Calculated properties

According to DFT-r2SCAN, PtCrPaO6 (platinum chromium protactinium oxide) (P-31c) has a hole mass (in the ab plane) of 11 m_e.

According to DFT-r2SCAN, K2Fe2CrSe4 (potassium iron chromium selenide) (C2/m) has a hole mass (along a) of 0.35 m_e and a hole mass (along b) of 3.4 m_e.

At the DFT-r2SCAN level, CaHfGeO5 (C2/c) shows a hole mass (along c) of 0.45 m_e, a hole mass (along b) of 15 m_e and a hole mass (normal to the bc plane) of 18 m_e.

At the DFT-r2SCAN level, Rb2Se2O7 (C2/c) shows a hole mass (along c) of 21 m_e and a hole mass (along b) of 24 m_e.

At the DFT-r2SCAN level, double perovskite Sr2YbSbO6 shows a hole mass (along b) of 4.3 m_e, a hole mass (at 7° from the normal to the ab plane) of 4.6 m_e and a hole mass (at 7° from a) of 6.6 m_e.

At the r2SCAN+rVV10 level, Rb2GeBr2F4 (I4/mmm) shows a hole mass (in the ab plane) of 7.5 m_e and a hole mass (along c) of 3.5 m_e.

According to r2SCAN+U, LiFeSi2O6 (C2/c) has a hole mass (along b) of 2.3 m_e, a hole mass (at 12° from c) of 4.5 m_e and a hole mass (at 12° from the normal to the bc plane) of 12 m_e.

At the r2SCAN+U level, Na4Sc3CrO8 (sodium scandium chromium oxide) (R-3m) shows a hole mass (in the ab plane) of 3.4 m_e and a hole mass (along c) of 8.5 m_e.

According to r2SCAN+rVV10, RaEuBr4 (radium europium bromide) (C2/c) has a hole mass (along c) of 33 m_e.

According to r2SCAN+rVV10, C14H16O4Se (C2/c) has a hole mass (along c) of 5.2 m_e and a hole mass (along b) of 14 m_e.

According to r2SCAN+rVV10, C20H8S2 (P21/c) has a hole mass (along b) of 0.86 m_e.

According to r2SCAN+rVV10, Ge2O3 (R-3) has a hole mass (in the ab plane) of 0.84 m_e and a hole mass (along c) of 0.56 m_e.